[r2SCAN] MgZnO2 (Pmc21) with Mo on 12.5% of the Zn sites (2.6×10²¹ cm⁻³), ordered alloy, periodic array of neutral dopants, at the undoped r2SCAN lattice, site symmetry m, no spin-orbit coupling (remark: not checked against measurements; the host is distorted throughout the cell; another form is close in energy, and other methods may prefer it; the valence band edge is ill-defined): centroid of the lowest majority-spin Mo d-derived conduction-band level above the VBM = 3.64 eV, lower band edge of the lowest majority-channel Mo d resonance in the conduction band with respect to the VBM = 3.56 eV, top of the lowest Mo d level in the majority-spin channel of the conduction band above the valence band maximum = 3.71 eV, occupation of the lowest conduction-band Mo d level in the majority spin channel = 0.0 %, Mo character of the lowest majority spin Mo d-derived conduction-band level = 71 %